According to PBEsol, YNi2B2C (I4/mmm) (+1.5% biaxial strain in the (110) plane) has a strain normal to the (110) plane of -0.901 %. At the PBE level, Ni₆FeMn (P4/mmm, no. 123) ((110) plane strained biaxially by +1.2%) shows a strain normal to the (110) plane of -0.702 %. At the PBE level, tetragonal NaNbO3 (P4/mbm) (-1% biaxial strain in the (110) plane) shows a strain normal to the (110) plane of 0.138 %. At the PBE level, MnSe (I-4m2) (-3.6% biaxial strain in the (110) plane) shows a strain normal to the (110) plane of 4.851 %. According to r2SCAN, TiHf₃CN₃ (P4mm, no. 99) ((110) plane strained biaxially by +1%) has a strain normal to the (110) plane of -0.427 %. At the PBEsol level, layered perovskite Ti₃La₂Li₂O₁₀ ((110) plane strained biaxially by -2%) shows a strain normal to the (110) plane of 1.310 %. At the PBE level, ZnCdS₂ (P-4m2, no. 115) ((110) plane strained biaxially by +1%) shows a strain normal to the (110) plane of -1.309 %. According to PBEsol, epsilon-titanium dihydride (I4/mmm, no. 139) ((110) plane strained biaxially by -1%) has a strain normal to the (110) plane of 1.431 %. At the PBE level, W₇Na (P-4m2, no. 115) ((110) plane strained biaxially by +3%) shows a strain normal to the (110) plane of -3.123 %. At the PBEsol level, CoAgCaAs₂ (I-4m2, no. 119) ((110) plane strained biaxially by -1.5%) (remark: not the ground state) shows a strain normal to the (110) plane of 2.158 %. According to PBEsol, RuSr₂O₂S₂ (I4/mmm, no. 139) ((110) plane strained biaxially by -1.5%) has a strain normal to the (110) plane of 0.561 %. According to PBEsol, TiNbBa₂O₆ (P4/mmm, no. 123) ((110) plane strained biaxially by +1%) has a strain normal to the (110) plane of -0.668 %. According to PBEsol, AuPd₆Mg (P4/mmm, no. 123) ((110) plane strained biaxially by +4.5%) has a strain normal to the (110) plane of -3.209 %. At the LDA level, TaNaSO₂ (P4/mmm, no. 123) ((110) plane strained biaxially by +1%) shows a strain normal to the (110) plane of -0.660 %. At the LDA level, Cd6ZnS7 (I-4m2) (-2% biaxial strain in the (110) plane) shows a strain normal to the (110) plane of 2.901 %. At the r2SCAN level, Al₅P₃As₂ (I-4m2, no. 119) ((110) plane strained biaxially by -2.25%) shows a strain normal to the (110) plane of 2.116 %. At the PBEsol level, TlAlF4 (I4/mcm) (-0.75% biaxial strain in the (110) plane) shows a strain normal to the (110) plane of 0.143 %. According to PBE, NbTi₃N₄ (I4/mmm, no. 139) ((110) plane strained biaxially by +1%) has a strain normal to the (110) plane of -0.660 %. According to PBEsol, Ti₄CaSrBa₂O₁₂ (I4/mmm, no. 139) ((110) plane strained biaxially by -3%) has a strain normal to the (110) plane of 1.926 %. At the PBEsol level, niobium monophosphide (NbP) (I4₁md, no. 109) ((110) plane strained biaxially by -3%) shows a strain normal to the (110) plane of 1.355 %. According to LDA, InCuAuCo (F-43m, no. 216) ((110) plane strained biaxially by -2.4%) (remark: doubtful) has a strain normal to the (110) plane of 2.213 %. According to PBE, tetragonal barium dioxide (I4/mmm, no. 139) ((110) plane strained biaxially by +1%) has a strain normal to the (110) plane of -0.625 %. According to PBEsol, CePd2Ga2 (P4/nmm) (-1.5% biaxial strain in the (110) plane) has a strain normal to the (110) plane of 2.904 %. According to PBEsol, tetragonal barium titanium oxide ((110) plane strained biaxially by +2%) has a strain normal to the (110) plane of -0.990 %. At the r2SCAN level, TiZrBa₂O₆ (P4/mmm, no. 123) ((110) plane strained biaxially by +1%) shows a strain normal to the (110) plane of -0.597 %. At the PBEsol level, AgCuRu (I4mm, no. 107) ((110) plane strained biaxially by +1.5%) shows a strain normal to the (110) plane of -1.934 %. According to r2SCAN, Sr3ZrTi2O9 (P4/mmm) (-1% biaxial strain in the (110) plane) has a strain normal to the (110) plane of 0.659 %.